Computed values

Compound, Symmetry, Case, Functional, Remark, Result
Ba2Mg2B2TeO10, Cmce, at 300 K, r2SCAN, -, frequency below which phonons contribute 50% of κ_L 65 cm⁻¹; frequency below which phonons contribute 90% of κ_L 268 cm⁻¹
Sr2Cu2ZrS5, C2/m, at 300 K, r2SCAN, -, phonon thermal conductivity (κ_ph) 1.9 W/(m K); κ_L (isotopically pure) 1.9 W/(m K); lattice thermal conductivity κ_L for 100 nm grains 1.5 W/(m K); lattice component of thermal diffusivity 1.0 mm²/s; isochoric volumetric heat capacity 1.86 MJ/(m³ K); heat-capacity-weighted mean anharmonic linewidth relative to frequency (%) 4.1
Hg2Cd2ZnSe5, I-4m2, mobile holes (h⁺), r²SCAN+SOC, "The undoped crystal's own electrons and holes change the coefficient by 10 μV/K or more up to 10¹⁹ per cm³ at 600 K and up to 10²⁰ at 900 K, and the second set's often at heavier doping and lower temperature too. Those values, of which some even have their sign reversed, hang on the gap, and on giving electrons and holes the same relaxation time. r2SCAN usually makes a gap too narrow. HSE06 gives these bands a gap of 0.68 eV", "Seebeck coefficient (1e+18 cm⁻³ doping, 900 K) -128 uV/K; Seebeck coefficient (1e+19 cm⁻³ doping, 900 K) 63 uV/K; Seebeck coefficient (1e+20 cm⁻³ doping, 900 K) 265 uV/K; Seebeck coefficient (1e+21 cm⁻³ doping, 900 K) 118 uV/K"
Sr2YAlS5, Cmc21, -, r2SCAN, -, largest component of the Pockels tensor 1.64 pm/V; max. electro-optic FOM (n³r) 17.1 pm/V; highest n³r normalized by the relative permittivity in the field direction 1.40 pm/V
Sr3La(CN2)2F5, Cm, -, r2SCAN, -, frequency of the highest polar LO mode 2127 cm⁻¹
thorium diselenide, Pnma, -, r²SCAN+rVV10, -, vib. free energy (50 K) 22 meV/atom; vib. free energy (100 K) 16 meV/atom; vib. free energy (200 K) -9 meV/atom; vib. free energy (298 K) -45 meV/atom; vib. free energy (600 K) -202 meV/atom; vib. free energy (1000 K) -469 meV/atom
iron(III) selenate, R-3, at 300 K, r²SCAN+U, -, phonon thermal conductivity along the a axis 1.3 W/(m K); κ_lat (b axis) 1.3 W/(m K); lattice thermal conductivity along the c axis 1.2 W/(m K)
SrAg2SiSe2S2, C2, -, r2SCAN, -, largest component of the Pockels tensor 3.23 pm/V; max. electro-optic FOM (n³r) 49.6 pm/V; highest n³r normalized by the relative permittivity in the field direction 3.34 pm/V
Cs2VO(P2O7), Pnma, -, r²SCAN+U and HSE06, -, frequency of the highest polar LO mode 1259 cm⁻¹
Ca2TiSnSi2O10, P-1, at 300 K, r2SCAN, -, lattice contribution to the thermal conductivity along a within one grain of size 100 nm 2.5 W/(m K); lattice thermal conductivity along the b axis within a single 100 nm grain 2.7 W/(m K); κ_L ∥ c (within one 100 nm grain) 1.9 W/(m K)
Cs2PdC2, P-3m1, -, r²SCAN+SOC, -, intrinsic Seebeck coefficient at 900 K with DOS scattering -550 uV/K
Li8GeO6, P63cm, -, r2SCAN, -, optical dielectric constant 2.76; ε_ionic 4.42; optical index n 1.66; linear birefringence 0.006; below-bandgap Fresnel reflectance 0.062; high-frequency polarizability α_∞ 12.2 Å³ per formula unit